First-principles data

* BPbTi₃ in Pm-3m, No. 221, lattice parameters set to Ti₃GaB values: PET-OMat-S (machine-learned potential) (remark: without LO-TO splitting) top optical phonon 720 cm⁻¹
* ilmenite-type ZnSiO3 in R-3, -2.25% uniaxial strain along [1-100]: MACE-MPA-0 (machine-learned potential) (remark: without LO-TO splitting) top optical phonon 769 cm⁻¹
* BrCl in Cmcm, No. 63, ε_biax = +1% in the (100) plane: rVV10 (remark: doubtful: it relaxed to a cell whose proportions differ from the given one's by over 8%; without LO-TO splitting) top optical phonon 257 cm⁻¹
* Ag₂MgS₄Sn in P-42m, No. 111, ε_biax = -3% in the (001) plane: r²SCAN (remark: without LO-TO splitting) top optical phonon 372 cm⁻¹
* Br₄Cs₄FrH in I4/m, No. 87, uniaxial [100] strain of +3%, laterally clamped: PBEsol (remark: without LO-TO splitting) top optical phonon 384 cm⁻¹
* MoNa₂O₂S₂ in C2/c, No. 15: SevenNet-l3i5 (machine-learned potential) (remark: without LO-TO splitting) top optical phonon 898 cm⁻¹
* HfW in P4/nmm, No. 129: r²SCAN (remark: without LO-TO splitting) top optical phonon 187 cm⁻¹
* Au2HgGeTeSSe2 in P1: r²SCAN (remark: doubtful: it relaxed to a cell whose proportions differ from the given one's by over 8%; without LO-TO splitting) top optical phonon 349 cm⁻¹